Compound  Space group  Case  Theory  Remark  Result
Nb2Se  C2/m  interstitial He  r²SCAN  -  interstitial helium binding energy -0.05 eV; change in cell volume induced by one extra helium atom 1.2 Å3; net cell magnetic moment change ΔM for one added He atom 0.00 μ_B
TaNaS₂  P6₃/mmc  helium at an interstitial site  r²SCAN  -  interstitial helium binding energy -1.03 eV; change in cell volume induced by one extra helium atom 7.0 Å3; net cell magnetic moment change ΔM for one added He atom 0.00 μ_B
NiHfSb  F4̄3m  helium at an interstitial site  r²SCAN  in a cell of 12 atoms  interstitial helium binding energy -1.67 eV; change in cell volume induced by one extra helium atom 4.4 Å3
Pd₄Ce₃H₁₂  Im3̄m  helium at an interstitial site  r²SCAN  -  interstitial helium binding energy -0.18 eV; change in cell volume induced by one extra helium atom 1.4 Å3; net cell magnetic moment change ΔM for one added He atom 0.02 μ_B
Al17O21N3  P1  interstitial He  r²SCAN  -  interstitial helium binding energy -1.26 eV; change in cell volume induced by one extra helium atom 3.5 Å3; net cell magnetic moment change ΔM for one added He atom 0.00 μ_B
TaHf₂AlN₄  P6₃mc  helium at an interstitial site  r²SCAN  -  interstitial helium binding energy -2.36 eV; change in cell volume induced by one extra helium atom 2.9 Å3; net cell magnetic moment change ΔM for one added He atom 0.00 μ_B
V₂HfO₇  C2/c  helium at an interstitial site  r²SCAN  in a cell of 20 atoms  interstitial helium binding energy -0.03 eV; change in cell volume induced by one extra helium atom 1.9 Å3
Na2Pd3Pt3GeSi3  Cm  interstitial He  r²SCAN  in a cell of 12 atoms  interstitial helium binding energy -0.77 eV; change in cell volume induced by one extra helium atom 2.8 Å3
PtNi₇Si₈  P1̄  helium at an interstitial site  r²SCAN  -  interstitial helium binding energy -3.47 eV; change in cell volume induced by one extra helium atom 6.7 Å3; net cell magnetic moment change ΔM for one added He atom 0.00 μ_B
NiZrAsP  P4/nmm  helium at an interstitial site  r²SCAN  in a cell of 16 atoms  interstitial helium binding energy -2.38 eV; change in cell volume induced by one extra helium atom 7.4 Å3
AlGaMgO₄  Imma  helium at an interstitial site  r²SCAN  -  interstitial helium binding energy -1.67 eV; change in cell volume induced by one extra helium atom 3.2 Å3; net cell magnetic moment change ΔM for one added He atom 0.00 μ_B
Hf₃Lu₂N₆  C2/m  helium at an interstitial site  r²SCAN  -  interstitial helium binding energy -0.56 eV; change in cell volume induced by one extra helium atom 1.5 Å3; net cell magnetic moment change ΔM for one added He atom 0.00 μ_B
Hf₇CaS₁₂  C2  helium at an interstitial site  r²SCAN  -  interstitial helium binding energy -0.25 eV; change in cell volume induced by one extra helium atom 10.7 Å3; net cell magnetic moment change ΔM for one added He atom 0.00 μ_B
Ti3Ge  I-4  interstitial He  r²SCAN  in a cell of 16 atoms  interstitial helium binding energy -1.63 eV; change in cell volume induced by one extra helium atom 3.2 Å3
HfSc₂N  R3̄m  helium at an interstitial site  r²SCAN  in a cell of 24 atoms  interstitial helium binding energy -1.74 eV; change in cell volume induced by one extra helium atom 4.2 Å3
Pd₂Lu₄N  Fd3̄m  helium at an interstitial site  r²SCAN  in a cell of 28 atoms  interstitial helium binding energy -2.11 eV; change in cell volume induced by one extra helium atom 6.4 Å3
Zr₅Hf₃N₂  Ibam  helium at an interstitial site  r²SCAN  -  interstitial helium binding energy -2.32 eV; change in cell volume induced by one extra helium atom 6.7 Å3; net cell magnetic moment change ΔM for one added He atom 0.00 μ_B
Hf₃ScN₅  Cm  helium at an interstitial site  r²SCAN  in a cell of 18 atoms  interstitial helium binding energy -0.73 eV; change in cell volume induced by one extra helium atom 1.7 Å3
Sn₃Zr₅C  P6₃/mcm  helium at an interstitial site  r²SCAN  in a cell of 18 atoms  interstitial helium binding energy -2.73 eV; change in cell volume induced by one extra helium atom 7.2 Å3
Al₂₀Ga₆NiNa₂O₄₁  C2/m  helium at an interstitial site  r²SCAN  -  interstitial helium binding energy -0.27 eV; change in cell volume induced by one extra helium atom -3.5 Å3
Pa3SbN4  R-3m  interstitial He  r²SCAN  -  interstitial helium binding energy -1.08 eV; change in cell volume induced by one extra helium atom 1.9 Å3; net cell magnetic moment change ΔM for one added He atom 0.00 μ_B
Sn₇Pt₅Ir₂Ta₆  C2  helium at an interstitial site  r²SCAN  in a cell of 20 atoms  interstitial helium binding energy -0.62 eV; change in cell volume induced by one extra helium atom 2.0 Å3
Ta₂Zr₂Sc₆C₉  P1̄  helium at an interstitial site  r²SCAN  in a cell of 19 atoms  interstitial helium binding energy -0.62 eV; change in cell volume induced by one extra helium atom 2.8 Å3
Hf₃O₃N₂  Cmc2₁  helium at an interstitial site  r²SCAN  -  interstitial helium binding energy -0.32 eV; change in cell volume induced by one extra helium atom 0.9 Å3; net cell magnetic moment change ΔM for one added He atom 0.00 μ_B